Calculated properties

With r2SCAN+D3(BJ), we obtain for ordered Mg0.4Hg0.2Zn0.4O (space group R3m, no. 160) (at 3 GPa) a calculated smallest direct gap of 0.305 eV. Calculations on NiCu2Sn2 (space group P-6m2, no. 187) (on the lattice of PdCu2Sn2) with PET-OMat-S (machine-learned potential) (remark: without LO-TO splitting) yield a top optical phonon of 188 cm-1. With DFT (r2SCAN), we obtain for Au3TaS4 (space group P-43m) a mean electron mass of 0.24 m_e. With DFT (PBEsol), we obtain for Pt4Cu (space group I4/mmm, no. 139) an energy of formation of -0.04 eV/atom. Calculations on LiAg3TiSe4 (space group P-43m, no. 215) with SevenNet-l3i5+D3(BJ) (machine-learned potential) yield a shear modulus (Hill average) of 7.91 GPa, a Young's modulus (Hill average) of 21.94 GPa, an elastic constant C11 of 46.67 GPa, an elastic constant C12 of 24.81 GPa, an elastic constant C44 of 6.36 GPa and a Poisson's ratio (Hill average) of 0.386. With DFT (r2SCAN), we obtain for LaInCN2O2 (space group P3m1, no. 156) a mean electron mass of 0.71 m_e. Calculations on Y2HfP3 (space group P-3m1, no. 164) with DFT (PBEsol) yield a bulk modulus of 111 GPa. Calculations on BaCaCdO3 (space group Cmcm) with DFT (r2SCAN) yield an energy of formation of -2.24 eV/atom. With SCAN, we obtain for TaNb2TiN4 (space group P3m1) a density of states within about 0.2 eV of the Fermi level of 0.333 states/eV per atom. With SOGGA, we obtain for CsNa2As (space group Fm-3m, no. 225) (remark: doubtful) a static permittivity of 31.9. With PET-MAD-S 1.6 (machine-learned potential), we obtain for Ga4N3Sb (space group P3m1, no. 156) (on the lattice of Ga4N3As) a lowest optical phonon at the zone centre (negative if imaginary) of 33.41 cm⁻¹. With hybrid DFT (HSE06), we obtain for ordered Mg0.25Cd0.75Te (space group Pmm2, no. 25) (+2.4% shear strain between [001] and [010]) a mean distance to the nearest neighbour of 2.816 Å, a shortest distance from Te to its first shell of neighbours of 2.791 Å and a longest distance from Te to its first shell of neighbours of 2.852 Å. With DFT (PBEsol), we obtain for ordered In0.2Ga0.8Sb (space group Imm2, no. 44) a bulk modulus of 49 GPa. Calculations on Rh2Co3Ni (space group C2/m) (+1% uniaxial strain along [001]) with DFT (PBEsol) yield a density of states within about 0.2 eV of the Fermi level of 1.355 states/eV per atom, a spin polarisation near the Fermi level of -19.94 %, a largest spin moment on one atom of 1.820 μB, an energy relative to the unstrained cell of 0.772 meV/atom and a uniaxial stress, positive in tension of 1.925 GPa. With hybrid DFT (HSE06), we obtain for ordered Mg0.5Hg0.5O (space group R-3m, no. 166) (at 4 GPa) a calculated band gap of 3.12 eV. Calculations on ordered GeS0.5Te0.5 (space group R3m, no. 160) (at 2 GPa) with DFT (LDA) yield a volume of 21.1 Å³/atom. With r2SCAN+SOC, we obtain for KCaBiI6 (space group P312, no. 149) a volume of 47.0 Å³/atom. With hybrid DFT (HSE06), we obtain for B2 PdAl (space group Pm-3m) (+3.38% shear strain between [110] and [001]) a calculated band gap of 0.00 eV. With MACE-MPA-0 (machine-learned potential), we obtain for CsLiMgS2 (space group C2/m) (remark: without LO-TO splitting) a top optical phonon of 386 cm-1. Calculations on CdHgZn4Se2Te4 (space group C2, no. 5) with MACE-MPA-0 (machine-learned potential) yield an energy of formation of -0.48 eV/atom. With DFT (PBEsol), we obtain for PbSn2ZnS4 (space group Cm, no. 8) (+1.5% biaxial strain in the (100) plane) a volume of 24.3 Å³/atom. Calculations on Pb3Sn2S5 (space group R-3m, no. 166) with DFT (r2SCAN) yield a lowest optical phonon at the zone centre (negative if imaginary) of -56.25 cm⁻¹. Calculations on Bi2O3 (space group R-3c, no. 167) with DFT (PBEsol) yield an elastic constant C11 of 118.9 GPa, an elastic constant C12 of 117.7 GPa, an elastic constant C13 of 38.21 GPa, an elastic constant C33 of 76.90 GPa and an elastic constant C44 of 27.33 GPa. Calculations on Cd3Se2Te (space group P3m1, no. 156) (+3% biaxial strain in the (0001) plane) with hybrid DFT (HSE06) yield a volume of 32.1 Å³/atom.